Computed values

DFT-r2SCAN gives Nb16ZrV (space group C2/m, monoclinic) a cell volume per atom of 18.0 Å³ per atom.